Simulation summary

- Ru3SrBa2O9 (#123): DFT (PBEsol) formation energy from the elements -1.86 eV atom⁻¹